Simulation summary

boron(III) chloride (space group P63/m, hexagonal) (at a pressure of 3 GPa) was studied in HSE06+D3, where its relative change in volume ΔV/V0 equals -24.97 %.

the titanium cobalt silicide TiCoSi (space group P4/nmm, tetragonal) (at a pressure of 10 GPa) was studied in r²SCAN, where its relative change in volume ΔV/V0 equals -4.789 %.

Within r²SCAN, the calcium silver copper silicide CaAgCuSi2 (space group I-4m2, tetragonal) (at a pressure of 6 GPa) is found to have a relative change in volume ΔV/V0 of -5.624 %.

Within r²SCAN, Al6As5Sb (space group P-4m2, tetragonal) (at a pressure of 3 GPa) is found to have a relative change in volume ΔV/V0 of -3.756 %.